Calculated properties

cubic osmium monosilicide (OsSi) in Pm3̄m, no. 221, compare: structure | BEEF-vdW against the same structure | BEEF-vdW energy relative to the lower-energy structure reported in its trial 15 meV per atom